DFT results

Calculations on Ir₅NiPd₂Si₈ [Cm, No. 8] with DFT-PBE yield a DOS within ~0.4 eV of EF of 0.176 states/eV per atom.